First-principles data

| crystal | space group | method | long-wavelength refractive index | high-frequency dielectric constant | real refractive index (589 nm) | long-wavelength birefringence | birefringence Δn at 589 nm | E_onset (direct absorption, α = 1/μm) [eV] |
|---|---|---|---|---|---|---|---|---|
| lithium cobalt oxide LiCo2O4 | C2/c | r2SCAN+U shifted to the HSE06 gap | 2.52 | 6.37 | 2.77 | 0.159 | 0.239 | 2.68 |